Simulation summary

Task: estimate the r2SCAN meta-GGA result for Ag2 Cs2 Se4 Ti1 in P4_2/mcm (lattice parameters set to Cs2Ag2TiS4 values).
Answer: reciprocal of the direction-averaged inverse hole effective mass 0.482 m0